Simulation summary

r2SCAN meta-GGA predicts that InCuSeS [C2, #5] (P1 chemical order, 50% hetero-pairs) has an E − E(Cc ordering) of 67.85 meV atom⁻¹.